Calculated properties

antimony sulfobromide (Pnma), tellurium atom occupying a bromine lattice site (Te_Br), 1/8 substitution by PBE+D3(BJ) -> net spin moment of the cell 0.928 μB, largest spin moment on one atom 0.332 μB
GeSi₂O₆ (C2), boron atom occupying a silicon lattice site (B_Si), 1/8 substitution by PBE -> net spin moment of the cell 0.999 μB, largest spin moment on one atom 0.216 μB
InTe (P63/mmc), Pb substituting for In, under -1.2% of biaxial strain in the (0001) plane, 1 in 16 by PBE0 (remark: doubtful) -> net spin moment of the cell 0.495 μB, largest spin moment on one atom 0.083 μB
TiSnS₄ (P3̄m1), neutral sulfur-site vacancy (V_S) (next to 3 Ti), 24 atoms/cell by PBE+D3(BJ) -> net spin moment of the cell 1.931 μB, largest spin moment on one atom 0.426 μB